- Ti on Mo's site in free-standing monolayer 2H-MoS2: dielectric-dependent range-separated hybrid r²SCAN most stable charge with Fermi level in mid gap -1 e, highest stable charge 1 e, lowest stable charge -2 e
- Nb on W's site beside N on Se's site in free-standing monolayer 2H-WSe2: dielectric-dependent range-separated hybrid r²SCAN most stable charge with Fermi level in mid gap -1 e, highest stable charge 0.00 e, lowest stable charge -2 e
- interstitial Fe inside the layer in free-standing monolayer 2H-MoSe2: dielectric-dependent range-separated hybrid r²SCAN most stable charge with Fermi level in mid gap 1 e, highest stable charge 1 e, lowest stable charge -1 e
- W vacancy next to an sulfur vacancy in free-standing monolayer 2H-WS2: dielectric-dependent range-separated hybrid r²SCAN most stable charge with Fermi level in mid gap 0.00 e, highest stable charge 1 e, lowest stable charge -2 e